Calculated properties

We ran rVV10 on a neutral missing tin atom (site 2 of 2) in TiSn2PtSe8 in P3m1 (vs. pure elements, 36 atoms/cell) and found that its defect formation energy is 3.45 eV. We ran r2SCAN on neutral antisite gallium on the aluminum sublattice (site 3 of 3) in In3GaAl3N7 in Cm (vs. pure elements, 42 atoms/cell) and found that its defect formation energy is 1.88 eV. We ran vdW-DF-C09 on a neutral missing lanthanum atom (next to 3 Au, 2 Ir and 1 Pd) in La8Ir3PdAu4 in R-3m (vs. pure elements, 32 atoms/cell) (remark: doubtful: it includes the strain energy of another functional's geometry) and found that its defect formation energy is 3.44 eV. We ran r2SCAN on a neutral La vacancy in LaIr2Zn2B in P4/mmm (24-atom cell, from the pure elements) and found that its defect formation energy is 3.74 eV. When a neutral missing gallium atom (site 1 of 7) in InGa7Te2Se6 in P1 (vs. pure elements, 32 atoms/cell) is calculated with r2SCAN+D3(BJ) (remark: doubtful: it includes the strain energy of another functional's geometry), the defect formation energy is 2.76 eV. We ran LDA on a neutral Pb vacancy in PbRu2ZrO6 in R3 (40-atom cell, from the pure elements) (remark: doubtful: it includes the strain energy of another functional's geometry) and found that its defect formation energy is 1.62 eV. When a neutral missing gallium atom (site 1 of 3) in Y4CoGa3 in Pmm2 (vs. pure elements, 32 atoms/cell) is calculated with LDA (remark: doubtful: it includes the strain energy of another functional's geometry), the defect formation energy is 2.45 eV. When a neutral missing bismuth atom (6-fold site) in Au2Bi3 in P63/mmc (30-atom host supercell, Au-rich regime) is calculated with r2SCAN+SOC (remark: doubtful: it includes the strain energy of another functional's geometry), the defect formation energy is 0.69 eV. When neutral antisite germanium on the tellurium sublattice (site 2 of 2) in La6GeBi2Te3 in C2/m (vs. pure elements, 36 atoms/cell) is calculated with HSE06 (remark: doubtful: it includes the strain energy of another functional's geometry), the defect formation energy is 1.69 eV. We ran r2SCAN+D3(BJ) on a neutral aluminum interstitial in LiAgAl2S4 in I-4 (vs. pure elements, 32 atoms/cell) and found that its defect formation energy is 4.13 eV. We ran r2SCAN+D4 on a neutral S-on-Te antisite (site 1 of 2) in Zn8S5SeTe2 in P3m1 (64-atom cell, from the pure elements) and found that its defect formation energy is -1.32 eV. When a neutral missing silicon atom in Sr2IrCoSi2 in P-4m2 (vs. pure elements, 24 atoms/cell) is calculated with PBEsol, the defect formation energy is 3.33 eV. We ran r2SCAN+SOC on a neutral missing iridium atom in ZrTa2Ir2Ga2 in R-3m (vs. pure elements, 28 atoms/cell) and found that its defect formation energy is 4.94 eV. We ran PET-OMAD-S (machine-learned potential) on a neutral missing zirconium atom (next to 3 C and 3 N) in Zr8C3N4 in C2/m (vs. pure elements, 30 atoms/cell) and found that its defect formation energy is 6.98 eV. We ran PBEsol on a neutral missing aluminum atom in Co3AlSi5 in P-1 (vs. pure elements, 36 atoms/cell) and found that its defect formation energy is 2.07 eV. We ran PET-OMat-S (machine-learned potential) on neutral antisite gallium on the platinum sublattice (next to 4 Hf and 8 Pt) in HfPt6Ga in P4/mmm (vs. pure elements, 32 atoms/cell) and found that its defect formation energy is 0.46 eV. When a neutral missing aluminum atom (site 1 of 9) in Pt4NiCuAl9 in Cm (vs. pure elements, 45 atoms/cell) is calculated with vdW-DF2 (remark: doubtful: it includes the strain energy of another functional's geometry), the defect formation energy is 0.13 eV. When neutral antisite platinum on the rhodium sublattice in RhPtGa4 in P4/mmm (vs. pure elements, 48 atoms/cell) is calculated with MACE-MPA-0 (machine-learned potential), the defect formation energy is -0.44 eV. When neutral antisite nickel on the germanium sublattice in Ni3Ge in P63/mmc (24-atom host supercell, Ni-rich regime) is calculated with r2SCAN, the defect formation energy is 0.55 eV. When a neutral missing carbon atom (site 3 of 3) in GeSi4C5 in C2 (vs. pure elements, 40 atoms/cell) is calculated with r2SCAN, the defect formation energy is 3.09 eV. We ran PET-OMat-S (machine-learned potential) on neutral antisite zirconium on the indium sublattice in Zr2PdCu3In2 in P-4m2 (vs. pure elements, 32 atoms/cell) and found that its defect formation energy is 0.94 eV. We ran PET-OMat-S (machine-learned potential) on a neutral indium interstitial in Ca5In2 in C2/c (28-atom host supercell, In-rich regime) and found that its defect formation energy is -0.34 eV. When a neutral missing manganese atom in Y3Mn2Ge7 in P2/m (vs. pure elements, 24 atoms/cell) is calculated with HSE06 (remark: doubtful: it includes the strain energy of another functional's geometry), the defect formation energy is -5.18 eV. We ran AM05 on a neutral missing strontium atom (site 1 of 2) in Sr3HfNb2O9 in P4/mmm (vs. pure elements, 30 atoms/cell) (remark: doubtful: it includes the strain energy of another functional's geometry) and found that its defect formation energy is 2.97 eV. When a neutral missing gold atom in Mg4Au2Ag3 in P-3m1 (vs. pure elements, 36 atoms/cell) is calculated with vdW-DF-cx (remark: doubtful: it includes the strain energy of another functional's geometry), the defect formation energy is 1.80 eV. When a neutral missing nitrogen atom (next to 4 Y and 2 Zr) in Y5Zr3N8 in R-3m (vs. pure elements, 32 atoms/cell) is calculated with HSE06 (remark: doubtful: it includes the strain energy of another functional's geometry), the defect formation energy is 4.07 eV. We ran PBEsol on a neutral vanadium interstitial in RbMnVBr6 in P312 (vs. pure elements, 27 atoms/cell) and found that its defect formation energy is -0.24 eV. When a neutral zinc interstitial in Cd4Zn3S4Se3 in R3m (vs. pure elements, 42 atoms/cell) is calculated with HSE06 (remark: doubtful: it includes the strain energy of another functional's geometry), the defect formation energy is 2.71 eV. We ran r2SCAN on a neutral rhodium interstitial in Sc2Rh5P2 in P4/mmm (vs. pure elements, 36 atoms/cell) and found that its defect formation energy is 2.09 eV. When neutral antisite tin on the germanium sublattice (next to 1 Se and 5 Te) in Sn2Ge4SeTe5 in Pm (vs. pure elements, 24 atoms/cell) is calculated with PBEsol, the defect formation energy is -0.30 eV. We ran r2SCAN on a neutral missing aluminum atom (next to 6 Al, 3 Cu and 3 Ti) in Ti2CuAl in P3m1 (vs. pure elements, 32 atoms/cell) and found that its defect formation energy is 2.36 eV. We ran PBEsol on a neutral missing arsenic atom (site 4 of 8) in GaAl3As4 in P3m1 (vs. pure elements, 64 atoms/cell) and found that its defect formation energy is 3.57 eV.